Compound  Space group  Case  Method  Remark  Result
monoclinic ZrO2  #14  nearest-neighbor Ta_Zr–H_i pair, charge +1, spin 1/2, about C1 symmetry, nucleus: Zr with 7 O at 2.05 to 2.26 Å, 3.54 Å from the atom with the most spin  DD-PBE0 on HSE06 geometries  this charge is never the stable one  local spin population from Voronoi analysis 0.007 electrons
amorphous Ga-Zn oxide (Ga:Zn = 2:1)  -  O atom (bonded to 1 Ga and 2 Zn; to 2 Ga and 2 Zn without the defect; 2.16 Å from the defect) at interstitial H (charge +1; as a hydroxyl; nearest metals Ga at 2.5 Å, Zn at 2.6 Å, Ga at 3.2 Å, Zn at 3.3 Å and Ga at 3.3 Å)  DFT-r2SCAN  not checked against measurements; a learned potential made the glass; includes a lasting rearrangement of the glass; without the cell's charged background, about 0.2 eV higher per unit of positive charge; with the core hole its sign may differ  initial-state ΔBE(O 1s) vs. the O mean in the defect-free film 0.04 eV; initial-state O 1s core-level binding energy shift relative to the same atom in the defect-free structure -0.97 eV
sapphire (Al2O3)  -  N_i, net spin 2 μB at charge +1 and 1 μB at charge 0  DFT-r2SCAN  the same atoms are lower as another defect; such barriers missed their lab check, and real ones can be far lower  classical activation energy for hole capture at charge 0, from the CC diagram 0.05 eV; Marcus barrier for hole capture in charge state 0 0.00 eV
isolated W_ad on Pt(111) with a 1/4 ML S adlayer  -  -  r2SCAN+rVV10  this method missed its lab check on metal adatoms; the program warned about an electronic state; the added element's arrangement is assumed  adatom adsorption energy E_ads (gas-phase atom as zero, negative if bound) -6.611 eV
Si(OEt)4 adsorbed on aminated monoclinic HfO2(001), with 3.8 bridging NH2 and 3.8 bridging OH per nm²  -  coverage 0.95 per nm², intact  ωB97M-V//r2SCAN+rVV10  not checked against measurements; the surface is metastable, as it has a lower form  binding energy to the surface (negative if bound) -1.63 eV
OH-terminated amorphous SiO2 (4.1 OH nm⁻²)  -  band of the symmetric C-H stretch of CH2 bonded to C and N (2 modes per cell) at the reacting site before the step O-H* + (O)2Hf(NEtMe)2* → (O)3Hf(NEtMe)* + HNEtMe (earlier: Hf(NEtMe)4 binds at O-H and loses NEtMe as HNEtMe, then the grafted group loses NEtMe as HNEtMe to another O-H), 1.5 nm² cell  rev-vdW-DF2  one small patch, and a learned potential made the glass  average bond length for the stretching mode 1.110 Å
Al3Sc  #221  L12 structure, in biaxial tension in (100), equal strains in the plane, free along its normal  DFT-r2SCAN  past the first instability in r2SCAN  ε_zz at ε_xx = ε_yy = 10% -5.7 %; ε_zz at ε_xx = ε_yy = 10.5% -6.3 %; ε_zz at ε_xx = ε_yy = 11% -9.3 %; ε_zz at ε_xx = ε_yy = 12% -12.0 %
Ru(0001) with 1.0×10¹⁴ cm⁻² I adsorbed on the terrace  -  etch step *RuI + *I → RuI2(g) (the Ru is an adatom, and takes I from the terrace), 1.01 nm² cell  rev-vdW-DF2//r2SCAN+rVV10  not checked against measurements; its electronic state is in doubt; the initial surface has a lower form  reaction energy to the adsorbed products, before desorption 0.03 eV
Pb-substituted In2O3 (Ia-3, 6.25% of the In sublattice, dopant concentration 1.9×10²¹ cm⁻³)  -  periodic array of neutral dopants, site beside 6 O, at the undoped r2SCAN lattice, site symmetry 2, no spin-orbit coupling  TASK on r2SCAN geometries  not checked against measurements; another form is close in energy, and other methods may prefer it; its carriers are neither clearly free nor bound  calculated average majority-spin in-gap impurity band energy relative to the VBM 2.47 eV; calculated in-gap impurity band minimum above the VBM (majority spin) 1.82 eV; calculated highest energy of the dopant-induced gap band in the majority spin channel with respect to the VBM 2.59 eV; occupancy of the majority-spin in-gap impurity band 89 %; Pb character of the majority-spin in-gap impurity band 35 %; degree of localisation of the majority-spin in-gap impurity band on the atoms neighbouring Pb 47 %
Mo  #229  Ta-C pair (Ta on Mo's site and interstitial C), 108-site supercell, 1.99 Å apart, sharing 4 host neighbours, C beside 5 Mo  PBEsol on rescaled r2SCAN geometries  not checked against measurements  pair binding energy (positive when binding is favorable) -0.289 eV
amorphous In-Zn-O with In:Zn = 1:3  -  Zn atom (bonded to 3 O at 1.88 to 1.92 Å), defect-free, quenched sample 6  r2SCAN with semicore states  such values missed their lab check; a learned potential made the glass  C_Q(⁶⁷Zn) 57.5 MHz
one Ne atom on free-standing graphene with a divacancy whose 4 rim atoms each carry one H  -  in its physisorption well  r2SCAN+rVV10  -  distance along the surface normal from the sheet mid-plane 2.48 Å; lateral distance from the defect center 1.54 Å; Bader charge on Ne -0.01 e; distance from the guest Ne to the nearest H atom in the sheet 2.69 Å; distance from the guest Ne to the nearest C atom in the sheet 3.24 Å; maximum displacement of the membrane atoms 0.01 Å
polar orthorhombic (Pca21) Hf0.5Zr0.5O2 with Ge on 3.12% of the cation sites and Ce on 3.12% of the cation sites  -  stress-free, one quasi-random Hf15Zr15GeCeO64 cell  r2SCAN+rVV10  -  average effective coordination number of Ge 5.7; mean bond length of germanium atoms 1.938 Å; average effective coordination number of Hf 6.7; mean bond length of hafnium atoms 2.130 Å; average effective coordination number of Zr 6.6; mean bond length of zirconium atoms 2.143 Å
clean, distorted cubic TaN(100) surface  -  C atom (bonded to 3 H and N; C-N 1.45 Å) of intact adsorbed Sn(NMe2)4, coverage 0.65 per nm²  RPBE ΔSCF on r2SCAN+rVV10 geometries  its lab check passed, but had no case like this; the thin slab distorts; the surface is metastable, as it has a lower form; the slab is probably too thin, so it may be 0.4 eV off; at best metastable, as a reacted form is lower; the hole is probably overscreened in this small cell; a charge-transfer final state, so the main line may lie higher  C 1s binding energy (referenced to the Fermi level, calibrated to one measured line) 286.53 eV
bare Au(111)  -  etch step CH3Cl(g) → CH3 (on 1 Au) + Cl (on 3 Au) (CH3Cl breaking its C-Cl bond), 1.16 nm² cell  r2SCAN+rVV10  not checked against measurements  intrinsic barrier from the adsorbed state 1.58 eV; saddle-point energy relative to the separated reactants 1.16 eV; activation energy of the reverse reaction 1.59 eV; highest overall barrier between any state and a later state on the energy profile 1.58 eV
an Al vacancy near the interface of pseudomorphic Al0.5Ga0.5N on GaN(0001)  -  4.1 Å into the Al0.5Ga0.5N from interface 1, the Ga face, (0001), of GaN against Al0.5Ga0.5N, at a site bonded to 4 N  DFT-HSE06  one site in one model; the defect moves or rebonds away from this site; not converged with the cell's size; this method missed its lab check  +4/+3 CTL relative to the GaN VBM 0.06 eV; E_CBM(GaN) − ε(+4/+3) 3.15 eV; +4/+3 CTL relative to the Al0.5Ga0.5N VBM 0.33 eV; E_CBM(Al0.5Ga0.5N) − ε(+4/+3) 3.81 eV; +3/0 CTL relative to the GaN VBM 0.86 eV; E_CBM(GaN) − ε(+3/0) 2.35 eV
the reaction SiH2I2* → SiH2I* + I* on Si-terminated TaSi2(10-12) precovered with 11.8 Si per nm²  -  1.53 nm² cell  harmonic transition-state theory on rev-vdW-DF2  this method missed its lab check on clean surfaces' barriers  log10 of the forward rate coefficient in s⁻¹ at 200 °C 9.1; log10 of the forward rate coefficient in s⁻¹ at 300 °C 9.6; log10 of the forward rate coefficient in s⁻¹ at 400 °C 10.0; log10 of the reverse rate coefficient in s⁻¹ per surface site at 300 °C, for unit coverages of the reacting species -0.8; log10 of the probability of reaction per surface impingement from the gas at 300 °C -1.4
CrF3(01-12) at its fivefold site  -  reaction Cr* + 3 F* + 3 HCl(g) → Cr vacancy + CrCl3(g) + 3 HF(g) at a top Cr atom (originally bonded to 5 F), 1.27 nm² cell  RPBE//r2SCAN+rVV10  r2SCAN+rVV10 missed its lab check on which materials etch; includes a rearrangement of the surface  total reaction energy per atom removed 2.90 eV
bare Al(111)  -  surface Al atom (bonded to H and 8 Al; 0.3 Å above the adsorbate-free surface's top heavy atom) beside the adsorbed product of the step SiH4 → SiH3* + H*, coverage 0.91 per nm²  r2SCAN ΔSCF on r2SCAN+rVV10 geometries  its lab check passed, but had no case like this; the product may have lower forms  Al 2p3/2 binding energy (referenced to the Fermi level, calibrated to one measured line) 72.43 eV; Al 2p3/2 CLS relative to the substrate component -0.22 eV; initial-state part of BE(Al 2p3/2) − BE(substrate Al 2p3/2) -0.31 eV; final-state term of ΔE_B(Al 2p3/2) relative to the substrate peak 0.09 eV
gas-phase silylation reaction Mo(N(CH3)2)4 + SiH2Cl2 → Mo(N(CH3)2)3(SiHCl2) + HN(CH3)2  -  -  r2SCAN-D4//ωB97X-D3(BJ)  not checked against measurements  enthalpy of reaction at 298 K 17.0 kJ/mol
polar o-HfO2 (Pca21) with 12.5% La on the cation sublattice, 3.12% compensating vacancies on the O sublattice and sequential dopant filling of neighboring cation planes normal to the a axis  -  stress-free, Hf28La4O62 cell  DFT-HSE06  not checked against measurements  a-axis lattice parameter 5.296 Å; b lattice parameter 5.123 Å; c-axis lattice constant 5.131 Å
NiSi(010) (Pnma, b < a and b < c) with 14.2 O atoms per nm² adsorbed on the clean surface  -  reaction O(g) → O(surface), 1.13 nm² cell  RPBE//r2SCAN+rVV10  not checked against measurements; a rebuilt layer, which a real surface needn't reach; the starting surface has a lower form  ΔE_r averaged over coverage from 0 to this value -6.37 eV
ordinary As-As bond with 2 additional fluorine atoms close to the interface between an Al2O3 overlayer and As-terminated In0.5Ga0.5As(001)  -  1.2 Å into the In0.5Ga0.5As from interface 2, the lower As-terminated (001) face of In0.5Ga0.5As against Al2O3  TASK  one site in one model; the passivant doesn't stay bonded at the defect; includes a wider rearrangement of the stack; the same calculation in HSE06 missed its lab check  -1/-2 CTL relative to the In0.5Ga0.5As VBM 0.19 eV
amorphous Ga-Zn oxide (Ga:Zn = 1:1)  -  O atom (of those within 4 Å) whose 1s level changes most at an O vacancy holding one H (charge -1; with two electrons trapped on metals)  HSE06 ΔSCF on r2SCAN geometries  not checked against measurements; a learned potential made the glass; without the cell's charged background, about 0.2 eV higher per unit of positive charge; some sites may ionize in a larger cell; some sites aren't minima in HSE06; some sites include a lasting rearrangement of the glass  average O 1s binding energy shift of 27 sites with respect to the O average in the defect-free film -0.38 eV; O 1s core-level shift (CLS) from the mean O 1s BE of the defect-free film, minimum across 27 sites -1.26 eV; O 1s chemical shift with respect to the average O 1s binding energy in the defect-free film, highest of 27 sites 0.34 eV; O 1s core-level shift (CLS) from the mean O 1s binding energy of the defect-free film, averaged over the 11 sites with 2 Ga and 1 Zn nearest neighbours -0.29 eV; O 1s core-level shift (CLS) from the mean O 1s binding energy of the defect-free film, averaged over the 3 sites with 2 Ga and 2 Zn nearest neighbours -0.17 eV; mean O 1s core-level binding-energy shift over the 3 sites bonded to 3 Ga (relative to the O mean in the defect-free film) -0.33 eV